crystal  symmetry  theory  result
CoMg₂  #70  r2SCAN  field gradient Vzz (Co) 3.01 ×10²¹ V/m²; field gradient's asymmetry (Co) 0.17; quadrupole coupling size (Co) 30.5 MHz; highest NQR line (Co) 6.52 MHz
AlRhCa  #57  r2SCAN  mean Bader charge (Ca) 1.33 e; mean Bader charge (Rh) -2.65 e; mean Bader charge (Al) 1.32 e
Fe₂V₃  #123  r2SCAN  plasma frequency 4.31 eV; rms Fermi velocity 3.38 ×10⁵ m/s; resistivity times mean free path 9.79 ×10⁻¹⁶ Ω m²; lowest plasma frequency 3.32 eV; highest plasma frequency 4.73 eV; resistivity times mean free path along best axis 8.22 ×10⁻¹⁶ Ω m²
AuRuP₂O₈  #2  r2SCAN  mean Bader basin volume (Au) 22.0 Å³; mean Bader basin volume (Ru) 10.4 Å³; mean Bader basin volume (P) 2.9 Å³; mean Bader basin volume (O) 14.1 Å³